Simulation summary

Task: estimate the r²SCAN result for CuCa2P2 (C2/m).
Answer: plasma frequency 0.78 eV, rms Fermi velocity 2.45 ×10⁵ m/s, resistivity times mean free path 247 ×10⁻¹⁶ Ω m², lowest plasma frequency 0.56 eV, highest plasma frequency 1.05 eV and resistivity times mean free path along best axis 170 ×10⁻¹⁶ Ω m²

Q: What does r2SCAN+rVV10 give for SrPb3I8 (R-3m)?
A: The field gradient Vzz (Sr) is 0.51 ×10²¹ V/m², the field gradient's asymmetry (Sr) is 0.00, the quadrupole coupling size (Sr) is 3.78 MHz, the highest NQR line (Sr) is 0.630 MHz, the field gradient Vzz (Pb) is 2.06 ×10²¹ V/m² and the field gradient's asymmetry (Pb) is 0.19.